Calculations on Sn at the (10-13)[1-210] symmetric tilt grain boundary in hcp Ru (one solute atom per 0.67 nm²) with RPBE (remark: the same calculation in r2SCAN missed its lab check) yield a segregation energy from a substitutional site in bulk Ru (negative if bound) (most stable site) of -0.78 eV.